| crystal | space group | system | method | result |
|---|---|---|---|---|
| Cu16Ge7S32ThZn8 | Cm, No. 8 | - | B3LYP | energy of formation -0.7 eV per atom |
| SrBi2O2F4 | I4/mmm | interstitial H | the study of a defect in DD-RSH-CAM (with r2SCAN+rVV10's lattice and size correction) | interstitial hydrogen's donor level below the conduction-band bottom, by DD-RSH-CAM 1.38 eV; defect's acceptor level by DD-RSH-CAM, above the valence-band top 4.14 eV; defect's deepest level by DD-RSH-CAM, from the nearer band edge 1.38 eV; formation energy of interstitial H⁺ at the valence-band top, from H2 gas, by DD-RSH-CAM -2.65 eV |
| ordered Ga0.25Al0.75N | P63mc, No. 186 | - | rev-vdW-DF2 | net moment 0.0 μB per atom |
| TiWN2 | P63/mmc | - | r2SCAN | energy of formation -1.0 eV per atom |
| Al7C8Nb16P | P-6m2, No. 187 | - | r2SCAN | bulk modulus 186 GPa |
| O5RbTi2Tl(001) | P21/c, No. 14 | - | r2SCAN | surface energy 0.2 J/m² |
| Y2NiRhSi2 | Pmc21 | - | r2SCAN | volume 18 Å³ per atom |
| S12Se11Sn2W8 | P-3, No. 147 | - | r2SCAN+rVV10 | shear modulus 21 GPa; Young's modulus 55 GPa |